First-principles data

[HSE06] beta-Ga2O3 in C2/m, Ca on Ga's site next to interstitial H, charge +1, spin 1/2, on the Ga site with 6 O at a mean 2.00 Å, about C1 symmetry, nucleus: Ga with 6 O at 1.94 to 2.07 Å, 2.07 Å from the atom with the most spin (remark: the isotropic part lacks core polarization): smallest-magnitude principal value of the ⁶⁹Ga hyperfine tensor = -42.1 MHz, ⁶⁹Ga principal hyperfine coupling constant (second largest in magnitude) = -42.9 MHz, largest-magnitude principal value of the ⁶⁹Ga hyperfine tensor = -44.0 MHz